Compound & Case & Method & Remark & Transition level above the valence band top at a hydrostatic volume change of +1.5% (-1/-3) [eV] \\
\hline
bixbyite In$_{2}$O$_{3}$ & Ga$_{\mathrm{In}}$–V$_{\mathrm{In}}$ center, most stable geometry for each charge state & hybrid DFT (HSE06) & its two charges lie on unlike sites or axes; a charge isn't stable at this strain; not checked against measurements & 2.175 \\